DFT results

Within r2SCAN, orthorhombic Mg₈RuIn₂ in Immm is found to have a nearest neighbours (Mg–Ru) of 2.64 Å, a nearest neighbours (Mg–Mg) of 2.91 Å and a nearest neighbours (Mg–In) of 2.97 Å.
Within r2SCAN+U, tetragonal VSiO(PO₄)₂ in P4/ncc is found to have a Neel temperature of 1.3 K, a mean field temperature of 1.8 K, a Curie Weiss temperature of -0.46 K, a magnon bandwidth of 1.3 meV, a fastest magnon speed of 0.39 km/s and a slowest magnon speed of 0.29 km/s.